Computed values

formula; space group; system; method; remark; result
ZnMg2S3; P3m1; -; PET-OMat-S (machine-learned potential); -; V/N 22.1 Å³ per atom
ScSnN; P-6m2; -; PET-MAD-S 1.6 (machine-learned potential); -; formation enthalpy -0.86 eV atom⁻¹
NbAu4; I4/mmm; -; PBEsol; -; formation enthalpy -0.11 eV atom⁻¹
BTe; P-3m1; -; revM11; -; computed energy band gap 6.27 eV
Al2SnN; P63/mmc; -; PBEsol; without LO-TO splitting; highest phonon wavenumber at q = 0 (without LO–TO splitting) 449 1/cm
Al3MoC4; R-3m; -; r2SCAN; -; "DOS within ~0.2 eV of EF 0.378 states/eV per atom; Hill shear modulus 107.6 GPa; polycrystalline Young's modulus (Hill) 279.3 GPa; C11 377.8 GPa; C12 178.1 GPa; C13 128.9 GPa"
MnRuGe; P63/mmc; -; PBEsol; -; "DOS within ~0.2 eV of EF 0.571 states/eV per atom; spin polarization near the Fermi level 10.35 %; maximum site-projected spin moment 2.599 μB; magnetocrystalline anisotropy energy (MAE, easy axis positive) -0.049 meV per atom; magnetocrystalline anisotropy energy per unit volume (positive values favor an easy axis) -0.600 MJ/m³; local orbital moment on the most magnetic species 0.017 μB"
MnTe2; P63mc; -; HSE06; -; computed energy band gap 0.00 eV
Ta8V; I4/mmm; -; SG4; -; computed energy band gap 0.00 eV
AlAs2GaN4; I-4; cell parameters taken from AlIn2GaN4; WC; -; DOS within ~0.2 eV of EF 0.243 states/eV per atom
SrHfTeO6; P312; on the lattice of SrPtTeO6; PBEsol; -; "C33 113.8 GPa; C44 42.61 GPa; VRH Poisson's ratio 0.330; polycrystalline longitudinal elastic wave velocity vl 5.178 km s⁻¹; transverse elastic wave velocity in the polycrystal 2.611 km s⁻¹; elastic-constant Debye temperature TD 360.0 K"
Rh7Tl; Fm-3m; -; r²SCAN+SOC; -; DOS within ~0.2 eV of EF 1.085 states/eV per atom
Ru4IrCu3Al8; Amm2; -; PET-OMat-S (machine-learned potential); without LO-TO splitting; highest phonon wavenumber at q = 0 (without LO–TO splitting) 394 1/cm
Nb5Pt2; I4/mmm; -; MACE-MPA-0 (machine-learned potential); -; lowest optical-branch frequency at the BZ center (negative for an imaginary mode) 62.81 1/cm
Ta2Ag9Ni; P4/mmm; -; HSE06; doubtful; formation enthalpy 0.46 eV atom⁻¹
AgCu; P4/mmm; -1.5% uniaxial strain parallel to [110]; r2SCAN; -; "DOS within ~0.2 eV of EF 0.277 states/eV per atom; average Fermi velocity 10.46 10⁵ m/s; strain energy 0.841 meV per atom; σ (uniaxial, tension positive) -1.253 GPa"
MnFeRhGe; F-43m; (111)-plane biaxial strain: -0.8%; PET-OMat-S (machine-learned potential); -; "strain energy 1.746 meV per atom; direction-averaged in-plane stress σip (positive for tension) -2.800 GPa"
BaLaZnNbO6; P1; -2% uniaxial strain parallel to [001]; PBEsol; -; "strain energy 2.981 meV per atom; σ (uniaxial, tension positive) -3.548 GPa"
TiNi4Pt; F-43m; pressure: 10 GPa; PBEsol; -; "reflectivity R(λ = 589 nm) 64.35 %; real refractive index (589 nm) 3.252; extinction coefficient at 589 nm 4.290; real refractive index (193 nm) 0.928; extinction coefficient at 193 nm 1.989"
CdZnGeSe4; I-4; -; LDA; -; hole conductivity effective mass (directional harmonic mean) 0.216 m₀
ZrSnS2Se2; -; sheet; LDA; doubtful; E_vac − EF 6.37 eV
IrPd; I41/amd; on the lattice of IrNi; HISS; -; "DOS within ~0.2 eV of EF 0.594 states/eV per atom; average Fermi velocity 6.540 10⁵ m/s"
Ta3NbW2Ag2; Pmm2; -; r2SCAN; -; maximum first-shell bond length around tungsten 2.765 angstrom
Na2AlFeO4; P2/m; -; r2SCAN; doubtful; me* 4.93 m₀